Calculated properties

GGA-PBEsol gives Si substituting for Al (next to 6 Al, 2 Co, 2 Ir and 4 Ni) in IrCoNi4Al6 (Fmm2) (1 in 12) (remark: doubtful: it relaxed to a cell whose proportions differ from the given one's by over 8%) a density of states within about 0.4 eV of the Fermi energy of 0.485 states/eV per atom.
r²SCAN predicts that PtLaSi₂ (C2/c, #15) has a density of states within about 0.4 eV of the Fermi energy of 0.344 states/eV per atom.
AM05 predicts that Pd₇Ca (Fm3̄m, #225) has a density of states within about 0.4 eV of the Fermi energy of 1.188 states/eV per atom.
HISS predicts that filled skutterudite Ru₄NdSb₁₂ has a density of states within about 0.4 eV of the Fermi energy of 0.356 states/eV per atom, a spin polarisation near the Fermi level of 10.25 % and a maximum atom-resolved spin moment of 3.128 Bohr magnetons.
TM predicts that a neutral missing platinum atom in PtIr₆Fe (P4/mmm, #123) (32-atom cell) has a density of states within about 0.4 eV of the Fermi energy of 1.130 states/eV per atom, a spin polarisation near the Fermi level of 15.35 % and a maximum atom-resolved spin moment of 2.751 Bohr magnetons.
GGA-PBEsol predicts that PdNi₇Zr₄Sb₄ (Cmc2₁, #36) (far pair) has a density of states within about 0.4 eV of the Fermi energy of 0.605 states/eV per atom and a pairwise interaction energy ΔE_int (positive = repulsive) of -0.041 eV.
r²SCAN gives a neutral Ga vacancy in Fe3Ni4Ga (I4/mmm) (32-atom cell) a density of states within about 0.4 eV of the Fermi energy of 0.590 states/eV per atom, a spin polarisation near the Fermi level of -47.43 %, a total magnetic moment per cell of 44.79 Bohr magnetons and a maximum atom-resolved spin moment of 3.072 Bohr magnetons.
GGA-PBEsol gives a zirconium substitutional on calcium (4-fold site) in Pd₂Ca₅ (P1̄, #2) (1 in 20) a density of states within about 0.4 eV of the Fermi energy of 0.704 states/eV per atom.
HSE gives a neutral missing yttrium atom in YLa₂Mg (C2/m, #12) (32-atom cell) a density of states within about 0.4 eV of the Fermi energy of 1.050 states/eV per atom.
GAM gives a gold substitutional on palladium (site 2 of 4) in Al₂Pd₉Nb (P4/mmm, #123) (1 in 36) (remark: doubtful) a density of states within about 0.4 eV of the Fermi energy of 0.366 states/eV per atom.
HSE predicts that Hf₁₂Te₃S (P1, #1) has a density of states within about 0.4 eV of the Fermi energy of 0.469 states/eV per atom and an enthalpy of mixing ΔH_mix from the I4̄ end members Hf₃Te and Hf₃S of 18.50 meV atom⁻¹.
r²SCAN predicts that a neutral missing nickel atom in AlCu₅Ni₂ (Pbam, #55) (32-atom cell) has a density of states within about 0.4 eV of the Fermi energy of 0.342 states/eV per atom.
optB86b-vdW predicts that AgRhMg₅ (P4/mmm, #123) has a density of states within about 0.4 eV of the Fermi energy of 0.409 states/eV per atom.
GGA-PBEsol predicts that a neutral Ga vacancy (next to 8 Ga and 4 Hf) in ScHfGa6 (P4/mmm) (32-atom cell) has a density of states within about 0.4 eV of the Fermi energy of 0.333 states/eV per atom.
LAK gives a neutral Ta vacancy in Ta2WMoSe8 (P-6m2) (36-atom cell) a density of states within about 0.4 eV of the Fermi energy of 0.328 states/eV per atom.
BEEF-vdW predicts that a neutral palladium-on-antimony antisite (5-fold site) in Pd₄La₂Sb₃As (P4̄m2, #115) (30-atom cell) has a density of states within about 0.4 eV of the Fermi energy of 0.504 states/eV per atom.
AM05 predicts that fluorite-type In₂Au has a density of states within about 0.4 eV of the Fermi energy of 0.312 states/eV per atom.
r²SCAN+rVV10+SOC predicts that a neutral interstitial nitrogen atom in Ag₂YSi₂ (I4/mmm, #139) (25-atom cell) has a density of states within about 0.4 eV of the Fermi energy of 0.224 states/eV per atom.
GGA-PBEsol predicts that a hafnium substitutional on titanium in AlCr₂Ti₂C₃ (P6₃/mmc, #194) (25% Hf) has a density of states within about 0.4 eV of the Fermi energy of 0.562 states/eV per atom, a spin polarisation near the Fermi level of 22.72 %, a total magnetic moment per cell of 4.037 Bohr magnetons and a maximum atom-resolved spin moment of 0.942 Bohr magnetons.
optB88-vdW predicts that Ru₃Ta (Pm3̄m, #221) has a density of states within about 0.4 eV of the Fermi energy of 1.103 states/eV per atom.
HSE12 gives a scandium substitutional on titanium in Ga₂TiZr₂ (C2/m, #12) (1 in 7) a density of states within about 0.4 eV of the Fermi energy of 0.509 states/eV per atom.
r²SCAN gives Ni₆RhCoRu₈ (Cm, #8) a density of states within about 0.4 eV of the Fermi energy of 1.238 states/eV per atom, a spin polarisation near the Fermi level of 3.90 %, a maximum atom-resolved spin moment of 1.823 Bohr magnetons and an enthalpy of mixing ΔH_mix from the Imm2 end members Ru₄RhNi₃ and Ru₄CoNi₃ of -0.193 meV atom⁻¹.
GGA-PBEsol predicts that Ta2Pd9Au (P4/mmm) has a density of states within about 0.4 eV of the Fermi energy of 0.305 states/eV per atom.
AM05 predicts that Pb₃InZr₅ (P6₃/mcm, #193) has a density of states within about 0.4 eV of the Fermi energy of 0.704 states/eV per atom.